Within hybrid DFT (HSE06), a neutral B monovacancy (V$_{\mathrm{B}}$) (3-fold site) in CsB$_{3}$H$_{8}$ (Cmcm) (cell size N$_{atoms}$ = 72) is found to have a calculated widest gap near the Fermi level of 4.807 eV, a calculated gap between filled and empty levels of 1.403 eV, a net spin moment of the cell of 1 μB and a largest spin moment on one atom of 0.076 μB.
Within hybrid DFT (HSE06), O-site P (P$_{\mathrm{O}}$) (3-fold site) in beta-GaAgO$_{2}$ (on 1 of 16 sublattice sites) is found to have a calculated widest gap near the Fermi level of 0.952 eV, a calculated gap between filled and empty levels of 0.952 eV, a net spin moment of the cell of 1 μB and a largest spin moment on one atom of 0.293 μB. Measurements on undoped GaAgO2 (β, cristobalite structure, Pna21) find a band gap of 2.18 eV.
Within revPBE0, Sn-site In (In$_{\mathrm{Sn}}$) (next to 3 Br and 3 I) in Sn$_{3}$Br$_{2}$I$_{4}$ (P$\bar{3}$m1) (on 1 of 12 sublattice sites) (remark: doubtful) is found to have a calculated widest gap near the Fermi level of 1.182 eV, a net spin moment of the cell of 1 μB and a largest spin moment on one atom of 0.380 μB.
A neutral Cl monovacancy (V$_{\mathrm{Cl}}$) (4-fold site) in BeRbCl$_{3}$ (C2/m) (cell size N$_{atoms}$ = 30) was studied in hybrid DFT (HSE06), where its calculated widest gap near the Fermi level equals 4.359 eV, its calculated gap between filled and empty levels equals 1.806 eV, its net spin moment of the cell equals 1 μB and its largest spin moment on one atom equals 0.181 μB.
Cr$_{2}$K$_{2}$O$_{7}$ (C2/c) was studied in hybrid DFT (HSE06), where its calculated widest gap near the Fermi level equals 4.398 eV and its calculated gap between filled and empty levels equals 4.398 eV.
A neutral Mn monovacancy (V$_{\mathrm{Mn}}$) (site 2 of 2) in Mn$_{2}$MgP$_{2}$O$_{8}$F$_{2}$ (P$\bar{1}$) (cell size N$_{atoms}$ = 30) was studied in r2SCAN+rVV10, where its calculated widest gap near the Fermi level equals 0.909 eV and its calculated gap between filled and empty levels equals 0.064 eV.
A neutral O monovacancy (V$_{\mathrm{O}}$) (2-fold site) in Ga$_{4}$SrBaO$_{8}$ (P$\bar{3}$1m) (cell size N$_{atoms}$ = 42) was studied in hybrid DFT (HSE06), where its calculated widest gap near the Fermi level equals 3.750 eV and its calculated gap between filled and empty levels equals 3.750 eV.
ilmenite-type LiNbO3 (R-3) was studied in r2SCAN0, where its calculated widest gap near the Fermi level equals 6.739 eV and its calculated gap between filled and empty levels equals 6.739 eV. As measured, LiNbO3 (R3c) has a band gap of 4.0 eV (approximate).